Task: estimate the r2SCAN result for an O atom (neighbours Ga at 1.89 Å (which has 4 O), In at 2.22 Å (5 O), In at 2.22 Å (6 O), In at 2.27 Å (5 O); 2.71 Å from the defect) at an O vacancy (charge +1; the missing O was bonded to 2 In and 2 Zn; nearest metals Zn at 1.8 Å, In at 2.0 Å, Zn at 2.1 Å, In at 2.4 Å and Ga at 3.4 Å) in a-InGaZnO4 cooled at a rate of 270 × 10¹² K/s (remark: not checked against measurements; a learned potential made the glass; it may ionize in a larger cell; this form is never the stable one in HSE06).
Answer: Fermi contact coupling A_iso of ¹⁷O -61.2 MHz, smallest-magnitude principal value of the ¹⁷O hyperfine tensor -53.9 MHz, principal ¹⁷O hyperfine coupling constant of intermediate magnitude -54.2 MHz and largest-magnitude principal component of the oxygen-17 hyperfine interaction -75.4 MHz

Q: What does LAK on r2SCAN geometries give for an O atom (neighbours Zn at 1.91 Å (which has 4 O), Zn at 1.93 Å (4 O), In at 2.03 Å (4 O); 2.35 Å from the defect) at interstitial H (charge 0; as H on metal; nearest metals Zn at 1.8 Å, Zn at 1.8 Å, In at 3.0 Å, In at 3.1 Å and Zn at 3.2 Å) in a-InZnO (In:Zn = 1:2) (remark: a learned potential made the glass; the structure isn't a minimum in HSE06; this form is never the stable one in HSE06)?
A: The Fermi contact coupling A_iso of ¹⁷O is -53.8 MHz, the smallest-magnitude principal value of the ¹⁷O hyperfine tensor is -35.6 MHz, the principal ¹⁷O hyperfine coupling constant of intermediate magnitude is -35.8 MHz and the largest-magnitude principal component of the oxygen-17 hyperfine interaction is -90.0 MHz.

Q: What does r2SCAN give for an O atom (neighbours Zn at 1.91 Å (which has 4 O), Zn at 1.92 Å (5 O), Zn at 1.96 Å (4 O), Zn at 2.22 Å (5 O); 2.51 Å from the defect) at interstitial H (charge 0; as H on metal; nearest metals Zn at 1.8 Å, Zn at 1.8 Å, Zn at 2.7 Å, Zn at 2.9 Å and Zn at 2.9 Å) in a-GaZnO (Ga:Zn = 1:5) (remark: a learned potential made the glass; this form is never the stable one in HSE06)?
A: The Fermi contact coupling A_iso of ¹⁷O is -16.0 MHz, the smallest-magnitude principal value of the ¹⁷O hyperfine tensor is -0.5 MHz, the principal ¹⁷O hyperfine coupling constant of intermediate magnitude is -0.7 MHz and the largest-magnitude principal component of the oxygen-17 hyperfine interaction is -46.9 MHz.

Task: estimate the HSE06 on r2SCAN geometries result for an O atom (neighbours Zn at 1.95 Å (which has 4 O), Zn at 2.00 Å (4 O), In at 2.14 Å (3 O), In at 2.25 Å (6 O); 3.32 Å from the defect) at an O vacancy (charge +1; the missing O was bonded to 1 In, 1 Ga and 2 Zn; nearest metals In at 1.8 Å, Zn at 2.2 Å, Zn at 2.6 Å, Ga at 3.0 Å and Ga at 3.6 Å) in a-InGaZnO (In:Ga:Zn = 3:1:2) (remark: not checked against measurements; a learned potential made the glass; this form is never the stable one in HSE06).
Answer: Fermi contact coupling A_iso of ¹⁷O -46.6 MHz, smallest-magnitude principal value of the ¹⁷O hyperfine tensor -36.2 MHz, principal ¹⁷O hyperfine coupling constant of intermediate magnitude -36.5 MHz and largest-magnitude principal component of the oxygen-17 hyperfine interaction -67.1 MHz